DFT results

According to PBEsol+DMFT, substitutional In on the vanadium site in a sheet of VZrHfS6 (1 of 4 replaced) has a largest lasting moment of a d shell in the paramagnet of 0.803 μB and a largest instantaneous moment of a d shell of 1.775 μB.

At the PBEsol+DMFT level, Ni2CaO5 (space group #59) shows a largest lasting moment of a d shell in the paramagnet of 1.014 μB, a largest instantaneous moment of a d shell of 1.409 μB and a mass enhancement of the quasiparticles of 3.537.

At the PBEsol+DMFT level, Sn2Ru (space group #140) shows a largest lasting moment of a d shell in the paramagnet of 0.123 μB and a largest instantaneous moment of a d shell of 1.456 μB.

At the PBEsol+DMFT level, substitutional Ti on the Mn site in Ge2MnSe4 (space group #166) (1 of 4 replaced) shows a largest lasting moment of a d shell in the paramagnet of 3.920 μB and a largest instantaneous moment of a d shell of 4.042 μB.

According to PBEsol+DMFT, a neutral P antisite on the Ti site in IrTiP (space group #62) (supercell size: 24 atoms) has a largest lasting moment of a d shell in the paramagnet of 0.111 μB and a largest instantaneous moment of a d shell of 1.614 μB.

At the PBEsol+DMFT level, Ru4CuCo2Pt (space group #99) shows a largest lasting moment of a d shell in the paramagnet of 0.561 μB, a largest instantaneous moment of a d shell of 1.595 μB and a mass enhancement of the quasiparticles of 1.545.

According to PBEsol+DMFT, the (100) surface of Ta2NbGe2 (space group P4/mbm) (3.4 Å film) has a largest lasting moment of a d shell in the paramagnet of 0.453 μB, a largest instantaneous moment of a d shell of 1.795 μB and a mass enhancement of the quasiparticles of 1.181.

At the PBEsol+DMFT level, substitutional Ti on the Cu site in delafossite copper indium oxide (1 of 7 replaced) shows a largest lasting moment of a d shell in the paramagnet of 1.120 μB and a largest instantaneous moment of a d shell of 1.484 μB.

At the PBEsol+DMFT level, the (1 1 0) face of CoMn3 (space group #123) (7.9 Å slab) shows a largest lasting moment of a d shell in the paramagnet of 3.459 μB and a largest instantaneous moment of a d shell of 3.636 μB.

According to PBEsol+DMFT, CoC4N2H4Cl2 (space group Cmmm) has a largest lasting moment of a d shell in the paramagnet of 2.846 μB and a largest instantaneous moment of a d shell of 2.880 μB.

At the PBEsol+DMFT level, a neutral vacancy on the O sublattice (next to 2 Ir and 1 Ru) in Ir3RuO8 (space group #148) (supercell size: 24 atoms) shows a largest lasting moment of a d shell in the paramagnet of 0.401 μB and a largest instantaneous moment of a d shell of 1.528 μB.

At the PBEsol+DMFT level, Mn substituting for Cu in Cu2ZnSnS4 (space group I-42m) (25% Mn) shows a largest lasting moment of a d shell in the paramagnet of 4.740 μB and a largest instantaneous moment of a d shell of 4.769 μB.

At the PBEsol+DMFT level, substitutional S on the P site in Fe2YGeP (space group #107) (1 of 5 replaced) shows a largest lasting moment of a d shell in the paramagnet of 0.213 μB and a largest instantaneous moment of a d shell of 1.705 μB.

According to PBEsol+DMFT, K2RuF2Cl4 (space group C2/m) has a largest lasting moment of a d shell in the paramagnet of 1.803 μB and a largest instantaneous moment of a d shell of 2.131 μB.

At the PBEsol+DMFT level, Al2CoFe4 (space group #166) shows a largest lasting moment of a d shell in the paramagnet of 1.844 μB and a largest instantaneous moment of a d shell of 2.345 μB.

At the PBEsol+DMFT level, Al3Ag3Ti2 (space group #47) shows a largest lasting moment of a d shell in the paramagnet of 0.352 μB, a largest instantaneous moment of a d shell of 1.731 μB and a mass enhancement of the quasiparticles of 1.246.

At the PBEsol+DMFT level, Co12Hf2Si7 (space group #174) shows a largest lasting moment of a d shell in the paramagnet of 0.198 μB and a largest instantaneous moment of a d shell of 1.443 μB.

At the PBEsol+DMFT level, Pd7Ru (space group #225) shows a largest lasting moment of a d shell in the paramagnet of 0.846 μB and a largest instantaneous moment of a d shell of 1.832 μB.

At the PBEsol+DMFT level, Pt2MnTa (space group #123) shows a largest lasting moment of a d shell in the paramagnet of 2.095 μB and a largest instantaneous moment of a d shell of 2.747 μB.

According to PBEsol+DMFT, Al3Ag3Co2 (space group #8) has a largest lasting moment of a d shell in the paramagnet of 0.802 μB, a largest instantaneous moment of a d shell of 1.556 μB and a mass enhancement of the quasiparticles of 1.977.

According to PBEsol+DMFT, Ag substituting for Mg in Rb2MgMnF6 (space group P4/mmm) (1 in 4) (remark: not the ground state) has a largest lasting moment of a d shell in the paramagnet of 4.891 μB and a largest instantaneous moment of a d shell of 4.901 μB.

According to PBEsol+DMFT, the (1 0 0) face of NiMgP (space group #129) (11.3 Å slab) has a largest lasting moment of a d shell in the paramagnet of 0.102 μB, a largest instantaneous moment of a d shell of 0.958 μB and a mass enhancement of the quasiparticles of 1.248.

According to PBEsol+DMFT, Ag substituting for Mn (12-fold site) in antiperovskite Mn4N (space group Pm-3m) (1 in 32) has a largest lasting moment of a d shell in the paramagnet of 3.880 μB and a largest instantaneous moment of a d shell of 3.966 μB.

According to PBEsol+DMFT, substitutional Si on the Sn site in D019 SnFe3 (Si doping level: 25%) has a largest lasting moment of a d shell in the paramagnet of 1.784 μB and a largest instantaneous moment of a d shell of 2.345 μB.